{"formula": "tetragonal Rb₂CrCl₂F₄", "sg": "I4/mmm, tetragonal", "xc": "HSE06", "calculated band gap [eV]": 2.65}